Simulation summary

compound; symmetry; method; remark; result
BaSrGa4O8; Imm2; r2SCAN meta-GGA; -; "na 1.782; refractive index for light polarized along the b axis 1.824; refractive index nc (E ∥ c) 1.808"
TiP2Se6; R3; r2SCAN and r2SCAN+rVV10; signs depend on the cell's orientation; "electronic contribution to the electro-optic coefficient r22 -0.44 pm/V; electronic contribution to the electro-optic coefficient r33 -1.49 pm/V; electronic contribution to the electro-optic coefficient r41 0.00 pm/V; electronic contribution to the electro-optic coefficient r13 0.05 pm/V; electronic contribution to the electro-optic coefficient r11 -0.04 pm/V; electronic contribution to the electro-optic coefficient r51 0.08 pm/V"
Sn5S6; C2/m; r2SCAN+rVV10; -; "F_vib(50 K) 23 meV per atom; F_vib(100 K) 17 meV per atom; F_vib(200 K) -8 meV per atom; F_vib(298 K) -44 meV per atom; F_vib(600 K) -199 meV per atom; F_vib(1000 K) -465 meV per atom"
Ti2Cu3; P4/nmm; r2SCAN meta-GGA; -; "percentage change in lattice constant a for a volume change of 1% 0.34; percent c-axis strain at 1% volumetric strain 0.33"
Ga5O7(OH); P6_3mc; r2SCAN meta-GGA; signs depend on the cell's orientation; "electronic contribution to the electro-optic coefficient r33 0.18 pm/V; electronic contribution to the electro-optic coefficient r13 -0.04 pm/V; electronic contribution to the electro-optic coefficient r51 -0.05 pm/V"
LiMnPO4; Cmcm; r2SCAN+U; -; net magnetization 0.00 Bohr magnetons per atom
TiAsTe; Immm; r2SCAN meta-GGA; -; "ρa(300 K) 33 micro-ohm cm; electrical resistivity along the b axis at 300 K 80 micro-ohm cm; ρc(300 K) 63 micro-ohm cm"
antifluorite dipotassium oxide; Fm-3m; r2SCAN meta-GGA; -; "one-dimensional rms displacement of K atoms at 0 K 0.062 Å; one-dimensional rms displacement of O atoms at 0 K 0.072 Å"